Computed values

Crystal, Symmetry, System, Method, Remark, Result, experimental value
SrZnOTe, P3m1, carriers: holes, "full matrix elements in PBEsol, on HSE06's bands", -, hole mobility μh (full matrix elements) 69 cm²/(V s), -
Ti-Ta-Re compound TiTaRe2, R-3m, (10-11) slab, PBEsol, -, work function Φ 3.96 eV, -
pyrochlore scandium disilicate, Fd-3m, -, r2SCAN0, -, calculated smallest direct gap 6.93 eV; mass density 4.36 g/cc; E_compound − E_competing phases 73 meV/atom, density 4.28 g/cm³ (pyrochlore)
silver scandium selenide AgScSe2, Fd-3m, (110) slab, r²SCAN, -, E_surf 0.52 J/m2, -
DyInI3Br, P2_1/c, -, r2SCAN+rVV10, -, mass density 5.10 g/cc, -
Ag8SF6, R-3, -, HSE06, -, calculated smallest direct gap 1.28 eV; calculated Eg (with SOC) 1.08 eV, -
strontium lanthanum niobium oxide Sr2La3Nb3O14, C2, -, HSE06, -, calculated bandgap energy 4.64 eV, -
Mo2O3(PO4)2, Cm, -, r2SCAN+U, -, formation enthalpy -2.13 eV atom⁻¹, -
half-Heusler HfRhBi, -, (331) slab, r2SCAN+rVV10, may be polar, E_surf 1.90 J/m2, -
barium lead selenide Ba3PbSe4, Pm-3m, (210) slab, r2SCAN+rVV10, -, E_surf 0.55 J/m2, -
copper mercury titanium selenide Cu2HgTiSe4, P-42m, "temperature: 600, bands: hse06, carriers: holes, doping: 19", "strained cells' levels (r2SCAN, without spin-orbit coupling)", -, deformation potential E_def of the valence band 1.0 eV, -
lead hafnium sulfide PbHfS3, R3c, -, G₀W₀@r2SCAN (with r2SCAN's spin-orbit coupling added), -, minimum vertical band gap from one-shot GW with spin-orbit coupling 2.19 eV; calculated minimum direct gap minus fundamental gap from G0W0 with spin-orbit coupling 0.15 eV, -